* In4Bi3 (P2_1/m, No. 11): r2SCAN+rVV10 shear modulus μ 20 GPa, elastic modulus 53 GPa
* ordered Bi2Se1.5S1.5 (Pmc2_1, No. 26): r2SCAN+rVV10 shear modulus μ 17 GPa, elastic modulus 44 GPa